Calculated properties

| formula | space group | case | functional | remark | result |
|---|---|---|---|---|---|
| ZrTi<sub>2</sub>MoZn<sub>2</sub> | Cmmm, no. 65 | - | MN15-L | - | density of electronic states g(E) within roughly 0.2 eV on either side of the Fermi level 0.822 states/eV per atom |
| Ca3Cu2O5 | Immm | -1% biaxial strain in the (010) plane | DFT (LDA) | - | density of electronic states g(E) within roughly 0.2 eV on either side of the Fermi level 0.222 states/eV per atom |
| TaCo<sub>5</sub>Zn<sub>4</sub> | P4/mmm, no. 123 | using the TaPd<sub>5</sub>Zn<sub>4</sub> cell parameters | r2SCAN+rVV10 | - | density of electronic states g(E) within roughly 0.2 eV on either side of the Fermi level 0.585 states/eV per atom; spin polarization around the Fermi energy -18.44 %; largest atomic spin magnetic moment 1.734 μ_B |
| V2MoAl | P42/mmc | - | MS-PBEl | - | density of electronic states g(E) within roughly 0.2 eV on either side of the Fermi level 1.362 states/eV per atom |
| YNiGe<sub>2</sub> | Cmcm, no. 63 | (010) in-plane biaxial strain of +3%, no out-of-plane cell relaxation | DFT (r2SCAN) | - | density of electronic states g(E) within roughly 0.2 eV on either side of the Fermi level 0.408 states/eV per atom; strain energy per atom 19.48 meV per atom; mean in-plane normal stress in the tension-positive convention 5.722 GPa |
| Sc<sub>2</sub>AuAl | P4/mmm, no. 123 | using the Sc<sub>2</sub>AuIn cell parameters | DFT (LDA) | - | density of electronic states g(E) within roughly 0.2 eV on either side of the Fermi level 0.723 states/eV per atom; Fermi velocity averaged over the Fermi surface 3.397 10⁵ m/s |
| VNb<sub>2</sub>TaSi<sub>4</sub> | Pmmm, no. 47 | at 12 GPa | DFT-PBEsol | - | density of electronic states g(E) within roughly 0.2 eV on either side of the Fermi level 0.551 states/eV per atom |
| Hf<sub>3</sub>In | P6<sub>3</sub>/mmc, no. 194 | - | DFT-PBEsol | - | density of electronic states g(E) within roughly 0.2 eV on either side of the Fermi level 0.844 states/eV per atom |
| Nb<sub>5</sub>Sn | Cmmm, no. 65 | - | BEEF-vdW | - | density of electronic states g(E) within roughly 0.2 eV on either side of the Fermi level 0.893 states/eV per atom |
| TiSnTaS<sub>6</sub> | P3m1, no. 156 | using the TiSnTaSe<sub>6</sub> cell parameters | DFT (r2SCAN) | - | density of electronic states g(E) within roughly 0.2 eV on either side of the Fermi level 0.392 states/eV per atom |
| MnRh<sub>5</sub>Ag<sub>2</sub> | I4/mmm, no. 139 | - | DFT (r2SCAN) | not the ground state | density of electronic states g(E) within roughly 0.2 eV on either side of the Fermi level 1.018 states/eV per atom; spin polarization around the Fermi energy 38.89 %; largest atomic spin magnetic moment 3.705 μ_B |
| Ta<sub>2</sub>WSiC<sub>4</sub> | P3m1, no. 156 | - | MS-B86bl | - | density of electronic states g(E) within roughly 0.2 eV on either side of the Fermi level 0.470 states/eV per atom |
| Cu<sub>3</sub>Ni<sub>3</sub>Sn<sub>2</sub> | Pm, no. 6 | biaxial ε<sub>∥</sub> = +2.4%, (010) plane | r2SCAN-L | - | density of electronic states g(E) within roughly 0.2 eV on either side of the Fermi level 0.513 states/eV per atom |
| Pt<sub>2</sub>In | P6<sub>3</sub>/mmc, no. 194 | - | r2SCAN+SOC | - | density of electronic states g(E) within roughly 0.2 eV on either side of the Fermi level 0.289 states/eV per atom |
| NbMoRuPt | F-43m, no. 216 | using the NbMoRuNi cell parameters | DFT-PBEsol | - | density of electronic states g(E) within roughly 0.2 eV on either side of the Fermi level 1.012 states/eV per atom; Fermi velocity averaged over the Fermi surface 3.578 10⁵ m/s |
| Nb<sub>3</sub>MoRu<sub>2</sub> | P4/mmm, no. 123 | uniaxial [001] strain of +0.75% | WC | doubtful: the k-mesh, or the interpolation on it, may be too coarse | density of electronic states g(E) within roughly 0.2 eV on either side of the Fermi level 0.798 states/eV per atom |